Simulation summary

trigonal NaAgGa₂O₄ in P3̄m1 / HSE / calculated E_gap: 2.84 eV
trigonal Cs₂LiAlF₆ in P3̄m1 / G0W0 with spin-orbit coupling / calculated E_gap: 11.93 eV
triclinic Al₁₁O₁₅N in P1 / r²SCAN / calculated E_gap: 5.05 eV
tetragonal Ga₂SbP in I4̄2d / r²SCAN / calculated E_gap: 1.23 eV
orthorhombic BaCd₂O₃ in Cmcm / HSE / calculated E_gap: 2.09 eV
tetragonal Al₂SbAs in P4̄m2 / HSE / calculated E_gap: 1.33 eV
trigonal SrBPO₅ in P3₁21 / GW (G0W0@r²SCAN) / calculated E_gap: 8.95 eV
MgHgSe2 in I-42d / HSE / calculated E_gap: 1.69 eV
Zn3(AsO4)2·4H2O in P-1 / HSE / calculated E_gap: 5.25 eV
wolframite-type ScTaO₄ in P2/c / r²SCANh / calculated E_gap: 5.59 eV
orthorhombic Mg₂GeSiN₄ in Pmn2₁ / HSE / calculated E_gap: 3.97 eV
monoclinic Ca₂C₃ in C2/m / HSE / calculated E_gap: 1.77 eV
orthorhombic Y₃Ni₄As₄ in Immm / r²SCAN / calculated E_gap: 0.00 eV
orthorhombic MgCrO₄ in Cmcm / HSE / calculated E_gap: 3.78 eV
hexagonal HfZrMn₄ in P6₃mc / r²SCAN / calculated E_gap: 0.00 eV
orthorhombic Mg₂CdTeSe₂ in Cmc2₁ / HSEsol / calculated E_gap: 2.74 eV